According to r²SCAN, a V_O-N_O pair in rutile GeO2 (P42/mnm) (charge +1) has a mean Bader charge on 2 Ge atoms at 1.6 Å from the defect centre of 2.41 e, a mean Bader charge on 4 O atoms at 2.4 Å from the defect centre of -1.29 e, a Bader partial charge q on one germanium atom lying 3.1 Å from the defect center of 2.52 e, a mean Bader charge on 2 O atoms at 3.3 Å from the defect centre of -1.30 e, a Bader partial charge q on one germanium atom lying 3.3 Å from the defect center of 2.50 e and a mean Bader charge on 4 O atoms at 3.5 Å from the defect centre of -1.27 e.